Simulation summary

| Formula | Case | Theory | Remark | Result |
|---|---|---|---|---|
| amorphous In-Ga oxide (In:Ga = 1:1) | In atom (neighbours O at 2.08, 2.13, 2.18, 2.26 and 2.30 Å; H at 1.84 Å; nearest metal Ga at 3.09 Å; 1.84 Å from the defect) at an O vacancy holding one H (charge -1; as H on metal; the missing O was bonded to 1 In and 2 Ga; nearest metals Ga at 1.6 Å, Ga at 1.6 Å, In at 2.3 Å, In at 3.4 Å and Ga at 3.6 Å) | r²SCAN | not checked against measurements; a learned potential made the glass; metals trap two of the electrons, and in HSE06 such forms are almost never as stable as charge +1; without the cell's charged background, about 0.2 eV higher per unit of positive charge; with the core hole its sign may differ | In 1s binding energy shift without final-state effects, relative to the In average in the defect-free film -0.10 eV; initial-state ΔBE(In 1s) vs. the same atom without the defect 0.21 eV |
| amorphous In-Ga oxide (In:Ga = 1:5) | In atom (bonded to 6 O; to 5 O without the defect; 3.61 Å from the defect) at an O vacancy holding one H (charge -1; as H on metal; the missing O was bonded to 3 Ga; nearest metals Ga at 1.6 Å, Ga at 1.8 Å, Ga at 2.5 Å, Ga at 3.4 Å and Ga at 3.6 Å) | r²SCAN | not checked against measurements; a learned potential made the glass; metals trap two of the electrons, and in HSE06 such forms are almost never as stable as charge +1; without the cell's charged background, about 0.2 eV higher per unit of positive charge; with the core hole its sign may differ | In 1s binding energy shift without final-state effects, relative to the In average in the defect-free film -0.17 eV; initial-state ΔBE(In 1s) vs. the same atom without the defect -0.36 eV |
| a-In-Ga-O (cation ratio In:Ga = 2:1) | In atom (bonded to 6 O; 2.73 Å from the defect) at interstitial H (charge +1; as a hydroxyl; nearest metals In at 2.6 Å, Ga at 2.6 Å, In at 2.7 Å, In at 2.8 Å and In at 3.5 Å) | r²SCAN | not checked against measurements; a learned potential made the glass; without the cell's charged background, about 0.2 eV higher per unit of positive charge; with the core hole its sign may differ | In 1s binding energy shift without final-state effects, relative to the In average in the defect-free film 0.07 eV; initial-state ΔBE(In 1s) vs. the same atom without the defect 0.23 eV |
| amorphous multicomponent oxide with In, Ga and Zn cations in a mole ratio of 5:1:3 | In atom (bonded to 6 O; 3.64 Å from the defect) at an O vacancy with one H 3.7 Å away (charge +1; as H on metal; the missing O was bonded to 3 In and 1 Zn; the metals nearest to the vacant site are Zn at 1.6 Å, In at 2.1 Å, In at 2.6 Å, Zn at 3.0 Å and In at 3.0 Å) | r²SCAN | not checked against measurements; a learned potential made the glass; without the cell's charged background, about 0.2 eV higher per unit of positive charge; with the core hole its sign may differ | In 1s binding energy shift without final-state effects, relative to the In average in the defect-free film 0.09 eV; initial-state ΔBE(In 1s) vs. the same atom without the defect -0.02 eV |
| In₂O₃ in the amorphous state | In atom (bonded to 6 O; 2.05 Å from the defect) at an O vacancy (charge +2; the missing O was bonded to 3 In; nearest metals In at 2.1 Å, In at 2.2 Å, In at 2.4 Å, In at 2.8 Å and In at 3.3 Å) | r²SCAN | not checked against measurements; a learned potential made the glass; without the cell's charged background, about 0.2 eV higher per unit of positive charge; with the core hole its sign may differ | In 1s binding energy shift without final-state effects, relative to the In average in the defect-free film -0.04 eV; initial-state ΔBE(In 1s) vs. the same atom without the defect 0.44 eV |
| amorphous multicomponent oxide with In, Ga and Zn cations in a mole ratio of 3:1:1 | In atom (bonded to 6 O; 2.31 Å from the defect) at an O vacancy holding one H (charge -1; as H on metal; the missing O was bonded to 2 In and 1 Ga; nearest metals In at 2.0 Å, Ga at 2.2 Å, In at 2.3 Å, In at 3.4 Å and Ga at 3.6 Å) | r²SCAN | not checked against measurements; a learned potential made the glass; metals trap two of the electrons, and in HSE06 such forms are almost never as stable as charge +1; without the cell's charged background, about 0.2 eV higher per unit of positive charge; with the core hole its sign may differ | In 1s binding energy shift without final-state effects, relative to the In average in the defect-free film 0.48 eV; initial-state ΔBE(In 1s) vs. the same atom without the defect 0.18 eV |
| amorphous In-Ga-Zn oxide (In:Ga:Zn = 10:1:1) | In atom (bonded to 6 O; 2.84 Å from the defect) at interstitial H (charge +1; as a hydroxyl; nearest metals In at 2.4 Å, In at 2.6 Å, In at 2.7 Å, In at 2.8 Å and In at 3.1 Å) | r²SCAN | not checked against measurements; a learned potential made the glass; without the cell's charged background, about 0.2 eV higher per unit of positive charge; with the core hole its sign may differ | In 1s binding energy shift without final-state effects, relative to the In average in the defect-free film -0.23 eV; initial-state ΔBE(In 1s) vs. the same atom without the defect 0.01 eV |
| amorphous multicomponent oxide with In, Ga and Zn cations in a mole ratio of 1:1:2 | In atom (bonded to 5 O; 2.83 Å from the defect) at interstitial H (charge +1; as a hydroxyl; nearest metals Ga at 2.5 Å, Zn at 2.6 Å, Ga at 2.7 Å, In at 2.7 Å and In at 2.8 Å) | r²SCAN | not checked against measurements; a learned potential made the glass; includes a lasting rearrangement of the glass; without the cell's charged background, about 0.2 eV higher per unit of positive charge; with the core hole its sign may differ | In 1s binding energy shift without final-state effects, relative to the In average in the defect-free film 0.02 eV; initial-state ΔBE(In 1s) vs. the same atom without the defect 0.07 eV |
| amorphous In-Ga-Zn oxide (In:Ga:Zn = 3:2:1) | In atom (bonded to 6 O; 2.74 Å from the defect) at an O vacancy holding two H (charge +2; as one H on metal and a hydroxyl; the missing O was bonded to 3 In and 1 Ga; nearest metals In at 2.1 Å, In at 2.2 Å, Ga at 2.4 Å, In at 2.4 Å and Ga at 3.7 Å) | r²SCAN | not checked against measurements; a learned potential made the glass; without the cell's charged background, about 0.2 eV higher per unit of positive charge; with the core hole its sign may differ | In 1s binding energy shift without final-state effects, relative to the In average in the defect-free film 0.01 eV; initial-state ΔBE(In 1s) vs. the same atom without the defect 0.21 eV |
| amorphous multicomponent oxide with In, Ga and Zn cations in a mole ratio of 2:1:3 | In atom (with a share of the trapped electrons; neighbours O at 2.08, 2.30, 2.30, 2.37 and 2.51 Å; nearest metal In at 2.72 Å; 4.16 Å from the defect) at interstitial H (charge -1; as a hydroxyl; nearest metals Ga at 2.3 Å, Zn at 2.6 Å, Ga at 2.6 Å, In at 2.8 Å and In at 2.8 Å) | r²SCAN | not checked against measurements; a learned potential made the glass; metals trap two of the electrons, and in HSE06 such forms are almost never as stable as charge +1; includes a lasting rearrangement of the glass; without the cell's charged background, about 0.2 eV higher per unit of positive charge; with the core hole its sign may differ | In 1s binding energy shift without final-state effects, relative to the In average in the defect-free film 0.25 eV; initial-state ΔBE(In 1s) vs. the same atom without the defect 0.17 eV |
| amorphous multicomponent oxide with In, Ga and Zn cations in a mole ratio of 2:3:1 | In atom (bonded to 5 O; 3.34 Å from the defect) at an O vacancy (charge +2; the missing O was bonded to 4 In; nearest metals In at 2.2 Å, In at 2.4 Å, In at 2.6 Å, Ga at 2.7 Å and In at 2.8 Å) | r²SCAN | not checked against measurements; a learned potential made the glass; without the cell's charged background, about 0.2 eV higher per unit of positive charge; with the core hole its sign may differ | In 1s binding energy shift without final-state effects, relative to the In average in the defect-free film 0.03 eV; initial-state ΔBE(In 1s) vs. the same atom without the defect 0.22 eV |
| amorphous In-Ga-Zn oxide (In:Ga:Zn = 1:4:1) | In atom (with a share of the trapped electrons; neighbours O at 2.14, 2.19, 2.25 and 2.58 Å; H at 2.10 Å; nearest metal Ga at 2.63 Å; 1.72 Å from the defect) at an O vacancy holding one H (charge -1; as H on metal; the missing O was bonded to 1 In and 2 Ga; nearest metals In at 1.7 Å, Ga at 1.9 Å, Ga at 1.9 Å, Ga at 3.2 Å and Ga at 3.6 Å) | r²SCAN | not checked against measurements; a learned potential made the glass; metals trap two of the electrons, and in HSE06 such forms are almost never as stable as charge +1; without the cell's charged background, about 0.2 eV higher per unit of positive charge; with the core hole its sign may differ | In 1s binding energy shift without final-state effects, relative to the In average in the defect-free film 0.27 eV; initial-state ΔBE(In 1s) vs. the same atom without the defect 0.22 eV |
| a-In-Zn-O (cation ratio In:Zn = 1:3) | In atom (bonded to 5 O; 3.64 Å from the defect) at an O vacancy holding one H (charge +1; as H on metal; the missing O was bonded to 3 In and 1 Zn; nearest metals In at 2.0 Å, In at 2.3 Å, Zn at 2.6 Å, In at 2.7 Å and In at 3.6 Å) | r²SCAN | not checked against measurements; a learned potential made the glass; without the cell's charged background, about 0.2 eV higher per unit of positive charge; with the core hole its sign may differ | In 1s binding energy shift without final-state effects, relative to the In average in the defect-free film -0.08 eV; initial-state ΔBE(In 1s) vs. the same atom without the defect 0.06 eV |
| amorphous multicomponent oxide with In, Ga and Zn cations in a mole ratio of 1:2:1 | In atom (bonded to 5 O; 3.12 Å from the defect) at an O vacancy (charge +2; the missing O was bonded to 2 In, 1 Ga and 1 Zn; nearest metals Ga at 2.1 Å, In at 2.3 Å, Zn at 2.6 Å, In at 3.1 Å and Zn at 3.3 Å) | r²SCAN | not checked against measurements; a learned potential made the glass; without the cell's charged background, about 0.2 eV higher per unit of positive charge; with the core hole its sign may differ | In 1s binding energy shift without final-state effects, relative to the In average in the defect-free film 0.43 eV; initial-state ΔBE(In 1s) vs. the same atom without the defect 0.41 eV |
| amorphous In-Ga oxide (In:Ga = 3:1) | In atom (bonded to 5 O; to 6 O without the defect; 3.32 Å from the defect) at interstitial H (charge -1; as a hydroxyl; nearest metals Ga at 2.3 Å, In at 2.6 Å, In at 2.8 Å, Ga at 3.0 Å and In at 3.3 Å) | r²SCAN | not checked against measurements; a learned potential made the glass; the structure isn't a minimum in HSE06; it may ionize in a larger cell; metals trap two of the electrons, and in HSE06 such forms are almost never as stable as charge +1; includes a lasting rearrangement of the glass; without the cell's charged background, about 0.2 eV higher per unit of positive charge; with the core hole its sign may differ | In 1s binding energy shift without final-state effects, relative to the In average in the defect-free film 0.28 eV; initial-state ΔBE(In 1s) vs. the same atom without the defect 0.13 eV |
| a-In-Zn-O (cation ratio In:Zn = 5:1) | In atom (neighbours O at 2.12, 2.15, 2.19, 2.20, 2.22 and 2.26 Å; nearest metal Zn at 2.89 Å), pristine structure from quench run 7 | r²SCAN | not checked against measurements; a learned potential made the glass | In 1s binding energy shift without final-state effects, relative to the In average in the defect-free film -0.33 eV |
| amorphous In-Ga oxide (In:Ga = 1:2) | In atom (bonded to 4 O and 1 H; to 5 O without the defect; 2.12 Å from the defect) at an O vacancy holding one H (charge +1; as H on metal; the missing O was bonded to 2 In and 2 Ga; nearest metals Ga at 1.9 Å, In at 2.1 Å, In at 2.3 Å, Ga at 2.5 Å and Ga at 3.7 Å) | r²SCAN | not checked against measurements; a learned potential made the glass; the structure isn't a minimum in HSE06; without the cell's charged background, about 0.2 eV higher per unit of positive charge; with the core hole its sign may differ | In 1s binding energy shift without final-state effects, relative to the In average in the defect-free film 0.29 eV; initial-state ΔBE(In 1s) vs. the same atom without the defect 0.02 eV |
| a-In-Zn-O (cation ratio In:Zn = 1:1) | In atom (bonded to 5 O; 3.03 Å from the defect) at interstitial H (charge -1; as a hydroxyl; nearest metals Zn at 2.5 Å, Zn at 2.7 Å, In at 2.8 Å, In at 2.8 Å and In at 3.0 Å) | r²SCAN | not checked against measurements; a learned potential made the glass; it may ionize in a larger cell; metals trap two of the electrons, and in HSE06 such forms are almost never as stable as charge +1; without the cell's charged background, about 0.2 eV higher per unit of positive charge; with the core hole its sign may differ | In 1s binding energy shift without final-state effects, relative to the In average in the defect-free film -0.19 eV; initial-state ΔBE(In 1s) vs. the same atom without the defect 0.05 eV |
| a-InGaZnO₄ obtained at a quenching rate of 3 K ps⁻¹ | In atom (neighbours O at 2.14, 2.18, 2.19, 2.41 and 2.43 Å; H at 1.78 Å; nearest metal Ga at 3.20 Å; 1.78 Å from the defect) at an O vacancy holding one H (charge -1; as H on metal; the missing O was bonded to 1 In, 1 Ga and 1 Zn; nearest metals Zn at 1.7 Å, In at 2.0 Å, Ga at 2.6 Å, Ga at 3.4 Å and Ga at 3.6 Å) | r²SCAN | not checked against measurements; a learned potential made the glass; metals trap two of the electrons, and in HSE06 such forms are almost never as stable as charge +1; without the cell's charged background, about 0.2 eV higher per unit of positive charge; with the core hole its sign may differ | In 1s binding energy shift without final-state effects, relative to the In average in the defect-free film 0.40 eV; initial-state ΔBE(In 1s) vs. the same atom without the defect 0.28 eV |
| amorphous multicomponent oxide with In, Ga and Zn cations in a mole ratio of 4:1:1 | In atom (bonded to 5 O; 3.15 Å from the defect) at an O vacancy holding one H (charge -1; as H on metal; the missing O was bonded to 4 In; nearest metals In at 1.8 Å, In at 2.1 Å, In at 2.5 Å, In at 2.5 Å and Ga at 3.4 Å) | r²SCAN | not checked against measurements; a learned potential made the glass; it may ionize in a larger cell; metals trap two of the electrons, and in HSE06 such forms are almost never as stable as charge +1; without the cell's charged background, about 0.2 eV higher per unit of positive charge; with the core hole its sign may differ | In 1s binding energy shift without final-state effects, relative to the In average in the defect-free film 0.23 eV; initial-state ΔBE(In 1s) vs. the same atom without the defect 0.22 eV |
| a-In-Zn-O (cation ratio In:Zn = 2:1) | In atom (bonded to 5 O; to 6 O without the defect; 3.78 Å from the defect) at an O vacancy holding one H (charge +1; as H on metal; the missing O was bonded to 3 In and 1 Zn; nearest metals In at 2.1 Å, Zn at 2.4 Å, In at 2.6 Å, In at 2.7 Å and In at 3.0 Å) | r²SCAN | not checked against measurements; a learned potential made the glass; includes a lasting rearrangement of the glass; without the cell's charged background, about 0.2 eV higher per unit of positive charge; with the core hole its sign may differ | In 1s binding energy shift without final-state effects, relative to the In average in the defect-free film -0.27 eV; initial-state ΔBE(In 1s) vs. the same atom without the defect 0.15 eV |